DFT results

Crystal  Space group  System  Theory  Result
CoNi2Si6 (cobalt nickel silicide)  Immm, No. 71  uniaxial [100] strain of +3%, laterally clamped  GGA-PBEsol  mean distance to the nearest neighbour 2.317 Å; shortest distance from Co to its first shell of neighbours 2.303 Å; longest distance from Co to its first shell of neighbours 2.342 Å
TaGe2  P6222  -4.5% biaxial strain in the (10-10) plane, other dimensions held  r²SCAN  mean distance to the nearest neighbour 2.552 Å; shortest distance from Ta to its first shell of neighbours 2.566 Å; longest distance from Ta to its first shell of neighbours 2.912 Å
CoVO4 (cobalt vanadium oxide)  Cmmm, No. 65  (100) biaxial strain, ε_∥ = +2%, ε_⊥ = 0  GGA-PBE  mean distance to the nearest neighbour 1.902 Å; shortest distance from O to its first shell of neighbours 1.890 Å; longest distance from O to its first shell of neighbours 1.960 Å
CaBi2Pb intermetallic  P4/mmm, No. 123  at the lattice parameters of LaBi2Pb  GGA-PBEsol  mean distance to the nearest neighbour 3.434 Å; mean distance from the Ca site to its 12 nearest neighbours 3.490 Å
Nb3VC2 (niobium vanadium carbide)  P3m1, No. 156  +3.6% [0001]/[11-20] shear strain  GGA-PBE  mean distance to the nearest neighbour 2.143 Å; shortest distance from V to its first shell of neighbours 2.067 Å; longest distance from V to its first shell of neighbours 2.080 Å
SnTiSe4 (tin titanium selenide)  -  nanosheet  GGA-PBEsol  mean distance to the nearest neighbour 2.583 Å; height between the outermost atoms 3.150 Å; lattice constant a 3.582 Å; lattice constant b 6.531 Å; mean distance from the Ti site to its 6 nearest neighbours 2.562 Å
GeSc2SeTe3  Imm2, No. 44  (100) biaxial strain, ε_∥ = -2.25%, ε_⊥ = 0  GGA-PBEsol  mean distance to the nearest neighbour 2.753 Å; shortest distance from Sc to its first shell of neighbours 2.663 Å; longest distance from Sc to its first shell of neighbours 2.931 Å
SrGeCl4  P4/nmm, No. 129  at the lattice parameters of BaGeCl4  rev-vdW-DF2  mean distance to the nearest neighbour 2.690 Å; mean distance from the Sr site to its 13 nearest neighbours 3.454 Å
WReTe4 (tungsten rhenium telluride)  -  nanosheet  r²SCAN  mean distance to the nearest neighbour 2.695 Å; height between the outermost atoms 3.997 Å; lattice constant a 3.411 Å; lattice constant b 6.312 Å; mean distance from the Te site to its 3 nearest neighbours 2.741 Å
TiO2 (titanium oxide)  P6222, No. 180  at the lattice parameters of SnO2  GGA-PBE  mean distance to the nearest neighbour 1.891 Å; mean distance from the Ti site to its 4 nearest neighbours 1.891 Å
ordered Ta0.5Nb0.5WAs4  Cm, No. 8  (100) biaxial strain, ε_∥ = -3%, ε_⊥ = 0  r²SCAN  mean distance to the nearest neighbour 2.514 Å; shortest distance from As to its first shell of neighbours 2.374 Å; longest distance from As to its first shell of neighbours 2.935 Å
MnCoPt6 intermetallic  P4/mmm, No. 123  +2.25% [001]/[100] shear strain  GGA-PBEsol  mean distance to the nearest neighbour 2.688 Å; shortest distance from Pt to its first shell of neighbours 2.680 Å; longest distance from Pt to its first shell of neighbours 2.777 Å
SnSTe  -  sheet, on the lattice of MoSTe  GGA-PBE  mean distance to the nearest neighbour 2.811 Å; height between the outermost atoms 4.750 Å; mean distance from the Sn site to its 6 nearest neighbours 2.950 Å
W2CrO9 (tungsten chromium oxide)  P-3m1, No. 164  at the lattice parameters of W2MoO9  GGA-PBEsol  mean distance to the nearest neighbour 1.880 Å; mean distance from the Cr site to its 6 nearest neighbours 1.845 Å
LiBaAs (lithium barium arsenide)  P-6m2, No. 187  (0001) biaxial strain, ε_∥ = +2.4%, ε_⊥ = 0  GGA-PBE  mean distance to the nearest neighbour 2.975 Å; shortest distance from Ba to its first shell of neighbours 3.546 Å; longest distance from Ba to its first shell of neighbours 3.546 Å
Ca2InTaO6  I4/m  on the lattice of Sr2InTaO6  r²SCAN  mean distance to the nearest neighbour 2.120 Å; mean distance from the Ca site to its 8 nearest neighbours 2.693 Å
NbTaCN  R3m, No. 160  (11-20) biaxial strain, ε_∥ = +3%, ε_⊥ = 0  DFT-LDA  mean distance to the nearest neighbour 2.199 Å; shortest distance from Ta to its first shell of neighbours 2.173 Å; longest distance from Ta to its first shell of neighbours 2.305 Å
CrNbO4 (chromium niobium oxide)  Cmmm, No. 65  uniaxial [010] strain of +2.25%, laterally clamped  GGA-PBE  mean distance to the nearest neighbour 1.998 Å; shortest distance from Nb to its first shell of neighbours 1.989 Å; longest distance from Nb to its first shell of neighbours 2.021 Å
PtGe2  Pnnm  +1.5% shear strain between [010] and [100]  GGA-PBE  mean distance to the nearest neighbour 2.532 Å; shortest distance from Ge to its first shell of neighbours 2.523 Å; longest distance from Ge to its first shell of neighbours 2.575 Å
Hf3ZrN4  C2/m  -3% biaxial strain in the (010) plane, other dimensions held  GGA-PBE  mean distance to the nearest neighbour 2.200 Å; shortest distance from N to its first shell of neighbours 2.190 Å; longest distance from N to its first shell of neighbours 2.273 Å
ordered Cd0.5Zn0.5Se0.5Te0.5  R3m, No. 160  at the lattice parameters of PbZnSeTe  GGA-PBEsol  mean distance to the nearest neighbour 2.788 Å; mean distance from the Cd site to its 6 nearest neighbours 3.022 Å
TaWTi2N4  P3m1  +2.4% uniaxial strain along [0001], other dimensions held  GGA-PBEsol  mean distance to the nearest neighbour 2.174 Å; shortest distance from Ta to its first shell of neighbours 2.213 Å; longest distance from Ta to its first shell of neighbours 2.243 Å
Ti2CrN3 (titanium chromium nitride)  C2/m, No. 12  +4.5% [010]/[001] shear strain  GGA-PBEsol  mean distance to the nearest neighbour 2.035 Å; shortest distance from Ti to its first shell of neighbours 2.028 Å; longest distance from Ti to its first shell of neighbours 2.126 Å
TaSiC2  P3m1, No. 156  (10-10) biaxial strain, ε_∥ = +1%, ε_⊥ = 0  GGA-PBE  mean distance to the nearest neighbour 1.985 Å; shortest distance from C to its first shell of neighbours 1.945 Å; longest distance from C to its first shell of neighbours 2.203 Å
Pt3TeO6  R3, No. 146  at the lattice parameters of Ni3TeO6  GGA-PBEsol  mean distance to the nearest neighbour 2.001 Å; mean distance from the Pt site to its 6 nearest neighbours 2.106 Å
ReMoS2Te2  Imm2, No. 44  (001) biaxial strain, ε_∥ = +2%, ε_⊥ = 0  GGA-PBEsol  mean distance to the nearest neighbour 2.494 Å; shortest distance from Mo to its first shell of neighbours 2.344 Å; longest distance from Mo to its first shell of neighbours 2.344 Å
WNbS2Se2  -  nanosheet, biaxial in-plane strain ε = +0.75%  GGA-PBE  mean distance to the nearest neighbour 2.489 Å; height between the outermost atoms 3.491 Å; shortest distance from S to its first shell of neighbours 2.399 Å; longest distance from S to its first shell of neighbours 2.547 Å
CaYb intermetallic  Pmmn, No. 59  uniaxial [100] strain of -2.25%, laterally clamped  GGA-PBEsol  mean distance to the nearest neighbour 3.708 Å; shortest distance from Ca to its first shell of neighbours 3.708 Å; longest distance from Ca to its first shell of neighbours 3.836 Å
ordered W0.5Mo0.5O3  Cmcm, No. 63  (001) biaxial strain, ε_∥ = -4.5%, ε_⊥ = 0  GGA-PBEsol  mean distance to the nearest neighbour 1.780 Å; longest distance from Mo to its first shell of neighbours 1.885 Å
Sr3CdIrO6  R-3c  +1.6% biaxial strain in the (0001) plane, other dimensions held  DFT-LDA  mean distance to the nearest neighbour 2.174 Å; shortest distance from O to its first shell of neighbours 2.010 Å; longest distance from O to its first shell of neighbours 2.010 Å
YMn3Nb3Ge6 (yttrium manganese niobium germanide)  P6mm, No. 183  (0001) biaxial strain, ε_∥ = +1.6%, ε_⊥ = 0  GGA-PBEsol  mean distance to the nearest neighbour 2.581 Å; shortest distance from Nb to its first shell of neighbours 2.734 Å; longest distance from Nb to its first shell of neighbours 2.833 Å
Al2Ga2N3As  P3m1, No. 156  at the lattice parameters of Ga2Al2N3P  GGA-PBE  mean distance to the nearest neighbour 1.992 Å; mean distance from the As site to its 4 nearest neighbours 2.340 Å